Simulation summary

crystal & symmetry & case & method & remark & net reaction energy per atom removed [eV] \\
\hline
F-covered amorphous Al2O3 (7.2 F atoms/nm²) & - & reaction Al* + 3 F* + 3 SiCl4(g) → Al vacancy + AlCl3(g) + 3 SiFCl3(g) at a top Al atom (originally bonded to 2 O and 2 F), cell area 1.11 nm² & ωB97M-V//r2SCAN+rVV10 & r2SCAN+rVV10 missed its lab check on which materials etch; one patch of a glass that a learned potential made; the surface is metastable, as it has a lower form & 2.25 \\
m-HfO2(-111) chlorinated to 9.2 Cl per nm² & - & reaction Hf* + 4 Cl* + 2 Hdmae(g) → Hf vacancy + HfCl2(dmae)2(g) + 2 HCl(g) (dmae = 2-dimethylaminoethoxide) at a top Hf atom (originally bonded to 4 O and 3 Cl), cell area 1.31 nm² & rev-vdW-DF2//r2SCAN+rVV10 & r2SCAN+rVV10 missed its lab check on which materials etch; includes the strain of a crowded layer; may include a rearrangement of the surface & 0.10 \\
bulk ZnF2 & P42/mnm & etch reaction ZnF2(s) + 2 CO(g) → ZnF2(CO)2(g) & HSE06-D3(BJ)//r2SCAN+rVV10 & only r2SCAN+rVV10 has a lab check's verdict & 2.15 \\
(10-14) MnCl2 surface & - & reaction Mn* + 2 Cl* + 2 CO(g) → Mn vacancy + MnCl2(CO)2(g) at a top Mn atom (originally bonded to 5 Cl), cell area 1.58 nm² & r2SCAN+rVV10 & not checked against measurements; another spin state is close in energy & 1.91 \\
alpha-AlF3 (01-12), 5-fold coordinated site & - & reaction Al* + 3 F* + 2 Hhfac(g) → Al vacancy + AlF(hfac)2(g) + 2 HF(g) at a top Al atom (originally bonded to 5 F), cell area 1.92 nm² & HSE06-D3(BJ)//r2SCAN+rVV10 & r2SCAN+rVV10 missed its lab check on which materials etch & 4.19 \\
(110) MgF2 surface & - & reaction Mg* + 2 F* + 2 SiH4(g) → Mg vacancy + MgH2(g) + 2 SiH3F(g) at a top Mg atom (originally bonded to 5 F), cell area 1.58 nm² & RPBE//r2SCAN+rVV10 & r2SCAN+rVV10 missed its lab check on which materials etch & 5.67 \\
(0001) LaF3 surface & - & reaction La* + 3 F* + 3 HBr(g) → La vacancy + LaBr3(g) + 3 HF(g) at a top La atom (originally bonded to 9 F), cell area 1.33 nm² & HSE06-D3(BJ)//r2SCAN+rVV10 & r2SCAN+rVV10 missed its lab check on which materials etch & 5.60 \\
(10-14) CoCl2 surface & - & reaction Co* + 2 Cl* + 2 H2(g) → Co vacancy + CoH2(g) + 2 HCl(g) at a top Co atom (originally bonded to 5 Cl), cell area 1.49 nm² & ωB97M-V//r2SCAN+rVV10 & r2SCAN+rVV10 missed its lab check on which materials etch & 6.28 \\
bulk CuCl2 crystal & C2/m & etch reaction CuCl2(s) + CH3CN(g) → CuCl2(CH3CN)(g) & RPBE//r2SCAN+rVV10 & only r2SCAN+rVV10 has a lab check's verdict & 0.01 \\
amorphous-phase HfF4 & - & reaction Hf* + 4 F* + TMEDA(g) → Hf vacancy + HfF4(TMEDA)(g) (TMEDA = tetramethylethylenediamine) at a top Hf atom (originally bonded to 6 F), cell area 1.39 nm² & RPBE//r2SCAN+rVV10 & not checked against measurements; one site of one small amorphous model & -0.28 \\
fluorinated monoclinic HfO2(-111), with 18.3 F per nm² & - & reaction Hf* + 4 F* + 3 SiCl4(g) → Hf vacancy + HfFCl3(g) + 3 SiFCl3(g) at a top Hf atom (originally bonded to already come out onto the surface, 6.3 Å from its site, and has 6 F), in a rebuilt form of the surface, 1.31 nm² cell & r2SCAN+rVV10 & this method missed its lab check on which materials etch; the surface has many rebuilt forms, and lower ones may exist; the surface is metastable, as it has a lower form & 1.79 \\
bare rutile TiO2(110) & - & reaction Ti* + 4 CH3OH(g) → Ti vacancy holding 4 H + Ti(OCH3)4(g) at a top Ti atom (originally bonded to 5 O), 1.15 nm² cell & HSE06-D3(BJ)//r2SCAN+rVV10 & r2SCAN+rVV10 missed its lab check on which materials etch; sensitive to the slab's thickness & -0.62 \\
β-ZrF4 (-111) facet & - & reaction Zr* + 4 F* + 2 CO(g) → Zr vacancy + ZrF4(CO)2(g) at a top Zr atom (originally bonded to 6 F), cell area 1.80 nm² & HSE06-D3(BJ)//r2SCAN+rVV10 & not checked against measurements & 1.89 \\
(10-14) surface of NiCl2 with one extra NiCl2 unit & - & reaction Ni* + 2 Cl* + 2 CO(g) → NiCl2(CO)2(g) at the added Ni atom (originally bonded to 4 Cl), cell area 1.44 nm² & RPBE//r2SCAN+rVV10 & not checked against measurements; its electronic state is in doubt & -1.44 \\
bulk InF3 crystal & R-3c & etch reaction InF3(s) + 3 CH4(g) → In(CH3)3(g) + 3 HF(g) & r2SCAN+rVV10 & - & 6.40 \\
MgCl2(10-14) & - & reaction Mg* + 2 Cl* + 2 Hacac(g) → Mg vacancy + Mg(acac)2(g) + 2 HCl(g) at a top Mg atom (originally bonded to 5 Cl), 1.56 nm² cell & r2SCAN+rVV10 & this method missed its lab check on which materials etch & 2.21 \\
crystalline Mo & Im-3m & etch reaction Mo(s) + 3 Hhfac(g) → Mo(hfac)3(g) + 1.5 H2(g) & RPBE//r2SCAN+rVV10 & only r2SCAN+rVV10 has a lab check's verdict & -0.42 \\
HfF4(100) & - & reaction Hf* + 4 F* + 4 HBr(g) → Hf vacancy + HfBr4(g) + 4 HF(g) at a top Hf atom (originally bonded to 6 F), 1.52 nm² cell & RPBE//r2SCAN+rVV10 & r2SCAN+rVV10 missed its lab check on which materials etch & 1.74 \\
fluorinated (110) face of rutile-phase SnO2 carrying 9.3 fluorine atoms per square nanometer & - & reaction Sn* + 4 F* + HCOOH(g) → Sn vacancy + SnF3(HCOO)(g) + HF(g) at a top Sn atom (originally bonded to 5 O and 1 F), cell area 1.29 nm² & RPBE//r2SCAN+rVV10 & r2SCAN+rVV10 missed its lab check on which materials etch; sensitive to the slab's thickness & 2.65 \\
bulk ZnO crystal & P63mc & etch reaction ZnO(s) + 2 HCl(g) + 2 NMe3(g) → ZnCl2(NMe3)2(g) + H2O(g) & HSE06-D3(BJ)//r2SCAN+rVV10 & only r2SCAN+rVV10 has a lab check's verdict & -2.08 \\
clean In2O3(111) surface of the bixbyite phase & - & reaction In* + 3 CF3COOH(g) → In vacancy holding 3 H + In(CF3COO)3(g) at a top In atom (originally bonded to 5 O), cell area 1.78 nm² & r2SCAN+rVV10 & this method missed its lab check on which materials etch & -0.83 \\
bulk Co & P63/mmc & etch reaction Co(s) + 2 HCl(g) + PMe3(g) → CoCl2(PMe3)(g) + H2(g) & rev-vdW-DF2//r2SCAN+rVV10 & only r2SCAN+rVV10 has a lab check's verdict; another spin state is close in energy & 0.03 \\
fluorinated m-ZrO2(-111) with 18.0 F/nm² & - & reaction Zr* + 4 F* + CH3OH(g) → Zr vacancy + ZrF3(OCH3)(g) + HF(g) at a top Zr atom (originally bonded to already come out onto the surface, 6.4 Å from its site, and has 6 F), 1.33 nm² cell of a rebuilt version of the surface & rev-vdW-DF2//r2SCAN+rVV10 & r2SCAN+rVV10 missed its lab check on which materials etch; the surface has many rebuilt forms, and lower ones may exist; the surface is metastable, as it has a lower form & 2.35 \\
(100) LiF surface & - & reaction Li* + F* + PMe3(g) → Li vacancy + LiF(PMe3)(g) at a top Li atom (originally bonded to 5 F), cell area 1.18 nm² & ωB97M-V//r2SCAN+rVV10 & not checked against measurements & 3.40 \\